amorphous InGaZnO4 of low density (5.24 g/cm³), O atom (neighbours In at 2.11 Å (which has 6 O), In at 2.16 Å (5 O), In at 2.17 Å (6 O), In at 2.37 Å (6 O)), defect-free, quenched sample 8, 1 eV broadening, energy scale calibrated to ZnO's measured peak
functional: LAK with a full core hole on r²SCAN geometries
remark: not checked against measurements; a learned potential made the glass
oxygen K-edge photoabsorption cross section at peak 1 of 3: 1.33 Mb
peak absorption cross section at the oxygen K edge (2nd peak out of 3): 1.00 Mb
O K-edge XAS peak height (absolute cross section, 3rd of 3 peaks): 0.38 Mb

a-In–Ga–Zn–O with cation ratio In:Ga:Zn = 3:2:1, mean spectrum of 8 random O atoms, pristine structure from quench run 4, 1 eV line broadening, absolute energy scale set by the measured peak of ZnO
functional: LAK with a full core hole on r²SCAN geometries
remark: not checked against measurements; a learned potential made the glass
absorption cross-section at the only O K-edge peak: 0.98 Mb

a-In–Ga–Zn–O with cation ratio In:Ga:Zn = 1:3:2, mean spectrum of 8 random O atoms, pristine structure from quench run 7, 1 eV line broadening, absolute energy scale set by the measured peak of ZnO
functional: LAK with a full core hole on r²SCAN geometries
remark: not checked against measurements; a learned potential made the glass
oxygen K-edge photoabsorption cross section at peak 1 of 2: 1.00 Mb
peak absorption cross section at the oxygen K edge (2nd peak out of 2): 0.88 Mb

amorphous Ga-Zn-O with Ga:Zn = 1:5, mean spectrum of 8 random O atoms, pristine structure from quench run 6, 1 eV line broadening, absolute energy scale set by the measured peak of ZnO
functional: r²SCAN with a full core hole
remark: not checked against measurements; a learned potential made the glass
absorption cross-section at the only O K-edge peak: 1.09 Mb

amorphous In-Zn-O with In:Zn = 2:1, O atom (neighbours In at 2.07 Å (which has 5 O), In at 2.13 Å (6 O), In at 2.17 Å (5 O), In at 2.25 Å (5 O)), pristine structure from quench run 6, 1 eV line broadening, absolute energy scale set by the measured peak of ZnO
functional: r²SCAN with half a core hole
remark: not checked against measurements; a learned potential made the glass
oxygen K-edge photoabsorption cross section at peak 1 of 4: 1.01 Mb
peak absorption cross section at the oxygen K edge (2nd peak out of 4): 0.94 Mb
O K-edge XAS peak height (absolute cross section, 3rd of 4 peaks): 0.75 Mb
maximum cross-section of the 4th of 4 peaks in the O K-edge absorption spectrum: 0.49 Mb

amorphous In-Ga-O with In:Ga = 1:5, O atom (neighbours Ga at 1.81 Å (which has 4 O), Ga at 1.96 Å (5 O), Ga at 1.98 Å (5 O)), pristine structure from quench run 2, 1 eV line broadening, absolute energy scale set by the measured peak of ZnO
functional: r²SCAN with a full core hole
remark: not checked against measurements; a learned potential made the glass
oxygen K-edge photoabsorption cross section at peak 1 of 4: 0.92 Mb
peak absorption cross section at the oxygen K edge (2nd peak out of 4): 0.85 Mb
O K-edge XAS peak height (absolute cross section, 3rd of 4 peaks): 0.96 Mb
maximum cross-section of the 4th of 4 peaks in the O K-edge absorption spectrum: 0.48 Mb

a-In–Ga–Zn–O with cation ratio In:Ga:Zn = 10:1:1, O atom (neighbours In at 2.07 Å (which has 5 O), In at 2.12 Å (6 O), In at 2.14 Å (6 O)), pristine structure from quench run 7, 1 eV line broadening, absolute energy scale set by the measured peak of ZnO
functional: r²SCAN with half a core hole
remark: not checked against measurements; a learned potential made the glass
oxygen K-edge photoabsorption cross section at peak 1 of 4: 0.95 Mb
peak absorption cross section at the oxygen K edge (2nd peak out of 4): 0.93 Mb
O K-edge XAS peak height (absolute cross section, 3rd of 4 peaks): 0.93 Mb
maximum cross-section of the 4th of 4 peaks in the O K-edge absorption spectrum: 0.44 Mb

amorphous In-Zn-O with In:Zn = 5:1, O atom (neighbours In at 2.15 Å (which has 5 O), In at 2.17 Å (6 O), In at 2.18 Å (5 O), Zn at 2.24 Å (5 O)), pristine structure from quench run 1, 1 eV line broadening, absolute energy scale set by the measured peak of ZnO
functional: LAK with a full core hole on r²SCAN geometries
remark: not checked against measurements; a learned potential made the glass
oxygen K-edge photoabsorption cross section at peak 1 of 3: 0.94 Mb
peak absorption cross section at the oxygen K edge (2nd peak out of 3): 0.80 Mb
O K-edge XAS peak height (absolute cross section, 3rd of 3 peaks): 0.57 Mb

amorphous In-Ga-Zn oxide (In:Ga:Zn = 1:4:1), O atom (neighbours Ga at 1.81 Å (which has 4 O), Ga at 1.88 Å (5 O), Zn at 2.07 Å (5 O)), defect-free, quenched sample 5, 1 eV broadening, energy scale calibrated to ZnO's measured peak
functional: LAK with a full core hole on r²SCAN geometries
remark: not checked against measurements; a learned potential made the glass
oxygen K-edge photoabsorption cross section at peak 1 of 4: 0.89 Mb
peak absorption cross section at the oxygen K edge (2nd peak out of 4): 0.91 Mb
O K-edge XAS peak height (absolute cross section, 3rd of 4 peaks): 0.59 Mb
maximum cross-section of the 4th of 4 peaks in the O K-edge absorption spectrum: 0.43 Mb

amorphous In-Ga-O with In:Ga = 1:2, O atom (neighbours Ga at 1.84 Å (which has 4 O), Ga at 1.88 Å (5 O), In at 2.23 Å (6 O)), sample from quench run 4, no defects, structurally rearranged to lower energy, line broadening of 1 eV, absolute energy scale set by the measured peak of ZnO
functional: LAK with a full core hole on r²SCAN geometries
remark: not checked against measurements; a learned potential made the glass
oxygen K-edge photoabsorption cross section at peak 1 of 3: 0.93 Mb
peak absorption cross section at the oxygen K edge (2nd peak out of 3): 0.97 Mb
O K-edge XAS peak height (absolute cross section, 3rd of 3 peaks): 1.05 Mb

amorphous Ga-Zn-O with Ga:Zn = 1:2, O atom (of a hydroxyl; neighbours Ga at 1.89 Å (which has 4 O), Zn at 2.03 Å (4 O); H at 0.999 Å; 1.0 Å from the defect) at interstitial H (charge +1; as a hydroxyl; nearest metals Ga at 2.4 Å, Zn at 2.4 Å, Zn at 2.5 Å, Zn at 2.9 Å and Zn at 3.0 Å), spectrum broadened by 1 eV, photon energies calibrated using the experimental ZnO peak
functional: r²SCAN with a full core hole
remark: not checked against measurements; a learned potential made the glass; includes a lasting rearrangement of the glass
absorption cross-section at the only O K-edge peak: 1.32 Mb

a-In–Ga–Zn–O with cation ratio In:Ga:Zn = 1:1:4, O atom (neighbours Ga at 1.90 Å (which has 4 O), Ga at 1.91 Å (4 O), Zn at 1.95 Å (4 O), Zn at 2.27 Å (4 O); 1.59 Å from the defect) at an O vacancy (charge +2; the missing O was bonded to 1 In, 1 Ga and 2 Zn; nearest metals Zn at 2.1 Å, Zn at 2.3 Å, Ga at 2.3 Å, In at 2.6 Å and Ga at 2.9 Å), spectrum broadened by 1 eV, photon energies calibrated using the experimental ZnO peak
functional: LAK with a full core hole on r²SCAN geometries
remark: not checked against measurements; a learned potential made the glass
oxygen K-edge photoabsorption cross section at peak 1 of 3: 1.40 Mb
peak absorption cross section at the oxygen K edge (2nd peak out of 3): 0.96 Mb
O K-edge XAS peak height (absolute cross section, 3rd of 3 peaks): 0.38 Mb